DFT results

An O atom (bonded to 1 Ga and 3 Zn; 2.89 Å from the defect) at an O vacancy holding two H (charge +2; as one H on metal and a hydroxyl; the missing O was bonded to 3 Zn; nearest metals Zn at 1.8 Å, Zn at 2.2 Å, Zn at 2.5 Å, Zn at 3.2 Å and In at 3.7 Å) in amorphous InGaZnO<sub>4</sub> generated with a cooling rate of 270 K/ps was studied in r2SCAN (remark: not checked against measurements; a learned potential made the glass; without the cell's charged background, about 0.2 eV higher per unit of positive charge; with the core hole its sign may differ), where its ΔE<sub>B</sub>(O 1s, initial state) with respect to the pristine-film O average equals 0.08 eV and its initial-state O 1s core-level binding energy shift relative to the same atom in the defect-free structure equals 0.18 eV. Within r2SCAN, an O atom (neighbours Ga at 2.01 Å (which has 5 O), In at 2.18 Å (6 O), In at 2.18 Å (5 O), In at 2.19 Å (6 O); 3.07 Å from the defect) at an O vacancy (charge +2; the missing O was bonded to 3 In and 1 Ga; nearest metals Ga at 1.9 Å, In at 2.3 Å, In at 2.5 Å, In at 2.5 Å and In at 3.4 Å) in amorphous indium-gallium oxide (3:1 In:Ga) (remark: not checked against measurements; a learned potential made the glass; includes a lasting rearrangement of the glass; without the cell's charged background, about 0.2 eV higher per unit of positive charge; with the core hole its sign may differ) is found to have a ΔE<sub>B</sub>(O 1s, initial state) with respect to the pristine-film O average of 0.21 eV and an initial-state O 1s core-level binding energy shift relative to the same atom in the defect-free structure of -0.62 eV.